Simulation summary

1. ordered Hf0.5Zr0.5O2 [Pc], Hf-site Si paired with Hf-site W (Si_Hf–W_Hf), polar orthorhombic phase, Hf and Zr in alternate (001) planes, charge -1, spin 3/2, about C1 symmetry, nucleus: Zr with 7 O at 2.06 to 2.30 Å, 3.34 Å from the atom with the most spin: r2SCAN on HSE06 geometries (remark: not checked against measurements) e²qQ/h (⁹¹Zr) 28.0 MHz